DFT results

We ran DFT-PBEsol on PbSi2Ge3 in P3m1 (on the lattice of SnSi2Ge3) and found that its min. optical phonon freq. at Γ (imag. as negative) is 21.42 1/cm.
When CsNaHgSe₂ in I-4m2 (in the unit cell of CsNaHgTe₂) is calculated with vdW-DF-C09, the min. optical phonon freq. at Γ (imag. as negative) is 26.99 1/cm.
When RbNiAsF₆ in P3 is calculated with DFT-r2SCAN, the min. optical phonon freq. at Γ (imag. as negative) is 62.67 1/cm.
We ran DFT-r2SCAN on ordered InSb₀.₆As₀.₄ in C2 and found that its min. optical phonon freq. at Γ (imag. as negative) is 52.49 1/cm.
We ran SevenNet-l3i5 (machine-learned potential) on TiRhAl₄ in Cmmm and found that its min. optical phonon freq. at Γ (imag. as negative) is 82.61 1/cm.
When FrRb₂Ag₃Bi₂ in R-3m is calculated with DFT-r2SCAN, the min. optical phonon freq. at Γ (imag. as negative) is 25.89 1/cm.
When MgLaY in I4mm (+2.25% [110]/[001] shear strain) is calculated with PET-MAD-S 1.6 (machine-learned potential), the min. optical phonon freq. at Γ (imag. as negative) is 46.36 1/cm.
We ran DFT-r2SCAN on AgCuMnSiTe₄ in I-4 and found that its min. optical phonon freq. at Γ (imag. as negative) is 39.78 1/cm.